Simulation summary

PtSnS (P213, no. 198) by HSE06 with spin-orbit coupling where it matters, at 300 K => density-of-states mass of the holes in HSE06 1.26 mₑ
BaYAgTe3 (Cmcm) by HSE06 with spin-orbit coupling where it matters, at 300 K => density-of-states mass of the holes in HSE06 0.36 mₑ, density-of-states mass of the electrons in HSE06 0.62 mₑ
CdGa4As4S (R3m, no. 160), carriers: holes by HSE06 with spin-orbit coupling where it matters, at 300 K => density-of-states mass of the holes in HSE06 0.43 mₑ
RhSbS (P213, no. 198) by HSE06 with spin-orbit coupling where it matters, at 300 K => density-of-states mass of the holes in HSE06 1.31 mₑ
AgAlTe2 (I-42d), carriers: holes by HSE06 with spin-orbit coupling where it matters, at 300 K => density-of-states mass of the holes in HSE06 0.47 mₑ
ordered InAs0.25P0.75 (I-42m, no. 121) by HSE06 with spin-orbit coupling where it matters, at 300 K => density-of-states mass of the holes in HSE06 0.77 mₑ
Cd2OTe (I-42d, no. 122) by HSE06 with spin-orbit coupling where it matters, at 300 K => density-of-states mass of the holes in HSE06 2.92 mₑ
Bi3SbO7 (P-1, no. 2) by HSE06 with spin-orbit coupling where it matters, at 300 K => density-of-states mass of the holes in HSE06 5.40 mₑ, density-of-states mass of the electrons in HSE06 1.58 mₑ
In2GeS4 (C2/m, no. 12) by HSE06 with spin-orbit coupling where it matters, at 300 K => density-of-states mass of the holes in HSE06 1.30 mₑ, density-of-states mass of the electrons in HSE06 0.58 mₑ
HgSnS3 (C2221) by HSE06 with spin-orbit coupling where it matters, at 300 K => density-of-states mass of the holes in HSE06 1.55 mₑ
RhAsS (P213, no. 198) by HSE06 with spin-orbit coupling where it matters, at 300 K => density-of-states mass of the holes in HSE06 1.41 mₑ
Ba4CaTi5O15 (P4/mmm, no. 123) by HSE06 with spin-orbit coupling where it matters, at 300 K => density-of-states mass of the holes in HSE06 3.52 mₑ